Compound & Symmetry & Case & Functional & Remark & Result \\
\hline
H-saturated Si(100)-2×1 (two H per dimer, one on each Si) & - & band of the symmetric C-H stretch of CH3 bonded to C (one mode per cell) at the reacting site after the step Si-H* + Ru(EtCp)(dmpd) → Si-Ru(EtCp)* + Hdmpd (dmpd = 2,4-dimethylpentadienyl), 1.2 nm² per periodic cell & rev-vdW-DF2 & the product may have lower forms & band position (harmonic approximation) 2934 cm-1 \\
grain-boundary Be in bcc Mo, S3 (111)[1$\bar{1}$0] symmetric tilt boundary & - & one impurity atom per 0.69 nm² & r²SCAN & only its sign was checked against measurements & change in ideal work of separation per segregant atom, Rice-Wang thermodynamic model, segregant at its most favourable site on either fracture surface (negative if embrittling) 0.37 eV; work of separation with solute minus that without, per area (solute at the most stable site of either fracture surface) 0.09 J m⁻² \\
amorphous indium gallium zinc oxide with an atomic ratio of In:Ga:Zn = 3:1:1 & - & H atom (neighbours Zn at 1.63 Å (which has 3 O), In at 2.26 Å (5 O); nearest O at 2.58 and 2.77 Å) at interstitial H (charge -1; as H on metal; nearest metals Zn at 1.6 Å, In at 2.3 Å, In at 2.6 Å, Zn at 3.7 Å and Ga at 3.7 Å) & r²SCAN & such values missed their lab check, which had only other elements; a learned potential made the glass; usually not the lowest form at this charge; includes a lasting rearrangement of the glass & electric quadrupole coupling constant C_Q of the ²H nucleus 0.057 MHz; quadrupolar asymmetry 0.25 \\
hydroxylated anatase TiO2(001), with 4.7 terminal OH per nm² & - & surface Ti atom (bonded to 5 O, and to O of the adsorbate; 1.6 Å below the adsorbate-free surface's top heavy atom) beside the adsorbed product of the step OH* + HCOOH → O2CH* + H2O, coverage 0.78 per nm² & r2SCAN on r2SCAN+rVV10 geometries & the real surface's full reconstruction is left out; the product may have lower forms & Ti Bader charge (ground state) 2.35 e; Bader charge on Ti in the core-hole state, including the charge of the hole 2.14 e \\
CH$_3$OH adsorbed on the (211) surface of iridium precovered with 1.6 hfac per nm² & - & 1.82 nm² cell, hfac: hexafluoroacetylacetonate & optB88-vdW//rev-vdW-DF2 & the same calculation in rev-vdW-DF2 missed its lab check on clean surfaces; the clean surface's cell may differ in width & change in adsorption energy relative to the clean surface (positive = weaker binding) -0.60 eV \\
m-HfO$_2$ & - & S$_{O}$-Sc$_{Hf}$, charge +3, on the O site with 3 Hf at 2.04 to 2.14 Å, atom: Sc with 6 O at 2.02 to 2.39 Å and 1 S at 2.48 Å, part of the defect & r2SCAN ΔSCF & such values missed their lab check, which had only other elements & Sc 2p core-level shift with respect to Sc_Hf in the -1 charge state 0.53 eV; initial-state component of the Sc 2p XPS chemical shift, referenced to scandium substituting for hafnium in the -1 charge state 0.74 eV; final-state component of the Sc 2p CLS (vs. Sc_Hf with q = -1) -0.21 eV \\
second intermediate that forms as the HF$_2$⁻ ion splits the Si–N bond of an aqueous SiF$_3$-NHSiH$_3$ cluster used to model Si3N4 & - & 2 further explicit waters, etchant at 1 mol/L, associative path; at this point: adduct & ωB97M-V/SMD//B3LYP-D4 & - & Si(central)–N(leaving) Wiberg index 0.59; charge of the central Si in Knizia's intrinsic atomic orbital scheme 2.04 e; IAO-derived partial atomic charge on the N being displaced -1.04 e \\
InP & - & Mg$_{In}$-P$_{In}$, lowest-energy configuration for each charge state & HSE & - & thermodynamic transition level ε(0/-1) relative to the valence band maximum at a hydrostatic volumetric strain of -1.5% 1.286 eV; ε(0/-1) − E$_{VBM}$ at -2% (001) biaxial strain, lowest-energy orientation 1.229 eV; ε(0/-1) − E$_{VBM}$ for the lowest-energy orientation under [110] uniaxial stress at -1% strain 1.238 eV; ε(0/-1) − E$_{VBM}$ for the lowest-energy orientation under [110] uniaxial stress at +1% strain 1.263 eV \\
AlN & - & Hf$_{Al}$-O$_{N}$, charge -1, spin 1/2, about Cs symmetry, nucleus: Al with 4 N at 1.86 to 1.90 Å, 3.32 Å from the atom with the most spin, mean of 2 alike & PBEsol on HSE06 geometries & - & site spin magnetisation (Voronoi-cell integration) 0.007 electrons \\
adsorbed Sn monomer at a type-B step (triangular microfacet) on Rh(111) & - & - & transition-state theory on r2SCAN+rVV10 with PBEsol's prefactor & this method missed its lab check on barriers; the slab's magnetism may be an artefact & terrace diffusion hop rate per path at 25 °C 5.2e+09 s⁻¹; terrace diffusion hop rate per path at 100 °C 1.6e+10 s⁻¹; terrace diffusion hop rate per path at 250 °C 6e+10 s⁻¹ \\
amorphous SiO$_2$ with a surface OH density of 4.1 nm⁻² & - & reaction O-Si(NCO)3* + H2O → O-Si(NCO)2(OH)* + HNCO (co-reactant's ligand exchange; following O-H* + Si(NCO)4 → O-Si(NCO)3* + HNCO; the grafted Si is bonded to one O of the surface), A$_{cell}$ = 1.45 nm² & r2SCAN+rVV10 & one patch of a glass that a learned potential made; charges from the smooth valence density & effective Bader charge at the TS geometry of the Si atom taking part in the reaction 3.21 e; effective Bader charge at the TS geometry of the N atom taking part in the reaction -1.62 e \\
GaAs & #216 & As-site Ge at a perfect (undissociated) screw dislocation, Burgers vector 1/2⟨110⟩, line along ⟨110⟩, core structure: glide set, reconstructed with a double period, one defect per 16.0 Å of line & HSE06 on r2SCAN geometries & not checked against measurements & equilibrium charge state q at the dislocation core for E$_F$ = E$_{VBM}$ + E$_g$/2 -1 e; most stable charge state in the bulk with the Fermi level at mid-gap -1 e; +1/-1 charge-state transition energy at the dislocation core, referenced to the bulk valence band edge 0.45 eV \\
clean strained Si(001)-(2×1), ε$_∥$ = −3.0% & - & neutral In atom on Si's site, in-plane supercell area 2.22 nm² & r2SCAN+rVV10 & includes a rearrangement of the surface & mean nearest-neighbour In–host distance in the fourth atomic layer, below a dimer row 2.58 Å \\
ordered Ga$_{0.25}$Al$_{0.75}$P & #215 & Si$_{Ga}$, ordered compound, μ$_i$ set to the pure elements & r2SCAN with HSE06 band edges & not checked against measurements & formation energy (E$_F$ = E$_g$/2) 0.66 eV; preferred defect charge q with the electron chemical potential at mid-gap 1 e \\
the reaction Hf(N(CH3)2)2(Cp)* → Hf(N(CH3)2)(Cp)* + N(CH3)2* on Hf/N-terminated HfN(100) & - & - & harmonic transition-state theory on RPBE//rev-vdW-DF2 & - & lg(k$_{fwd}$/s⁻¹) at 200 °C 7.0; lg(k$_{fwd}$/s⁻¹) at 300 °C 8.2; lg(k$_{fwd}$/s⁻¹) at 400 °C 9.0; base-10 logarithm of the per-site reverse rate constant in s⁻¹ at 300 °C and unit coverages 2.2 \\
Ge(111), with one H on each top Ge atom & - & etch step I(g) → I (on the site's own Ge), with none of the surface's bonds parted (the first reaction of I• near the Ge-Ge back bond of (*Ge)3GeI), 1.25 nm² cell & r2SCAN+rVV10 & this method missed its lab check on barriers; a barrierless path may exist; a lower path may exist; another bond may react more easily; its electronic state is in doubt; semilocal DFT tends to lower or remove radicals' barriers; the product is barely a minimum; the saddle may be that of another motion & activation energy of the reverse reaction 0.00 eV \\